HfTaV [Imma]; DFT (PBEsol); formation enthalpy 0.06 eV per atom